DFT results

We ran HSE06 ΔSCF on r2SCAN+rVV10 geometries on an Al atom (in AlCl; bonded to Cl, and to 3 O of the surface) of the adsorbed product of the step O-H* + O-AlMeCl* → (O)2AlCl* + CH4 (earlier: AlMe2Cl monomer binds at O-H and loses Me as CH4) on a-SiO2 (4.1 OH/nm²) (adsorbed at a surface density of 0.69 × 10¹⁴ per cm²) (remark: its lab check passed, but had no case like this; one small patch, and a learned potential made the glass; the surface is metastable, as it has a lower form; its calibration, in a metal, may not carry over; the product may have lower forms) and found that its Al 2p3/2 XPS binding energy referred to the vacuum level of the surface before adsorption and calibrated to a single measured peak is 80.94 eV. We ran r2SCAN+rVV10 on H2S adsorption on the bare tetragonal-phase SrTiO3(001) slab, SrO termination (non-dissociative adsorption, θ = 0.83 nm⁻²) (remark: the real surface's reconstruction is left out; at best metastable, as a reacted form is lower in r2SCAN+rVV10) and found that its Bader net charge on the adsorbed molecule or its fragments is -0.04 e and its vacuum level shift upon adsorption is -0.17 eV. We ran HSE06-D3(BJ)//r2SCAN+rVV10 with a ωB97M-V cluster correction on the etch step (*Si)GeHCl2 → *SiH + GeCl2(g) (GeCl2 leaving) on Si(111), with one H on each top Si atom (1.15 nm² cell) (remark: r2SCAN+rVV10 missed its lab check on barriers) and found that its ΔE‡ is 1.71 eV and its reverse barrier from the adsorbed products is 1.21 eV. We ran a collision-limit estimate on CCSD(T)//PBE0-D3(BJ) on the gas-phase reaction BCl3(NHMe2) → BCl3 + HNMe2 (remark: not checked against measurements) and found that its maximum possible log10 k∞ at 200 °C, k∞ in s⁻¹ is 3.7, its maximum possible log10 k∞ at 300 °C, k∞ in s⁻¹ is 6.3 and its maximum possible log10 k∞ at 400 °C, k∞ in s⁻¹ is 8.1.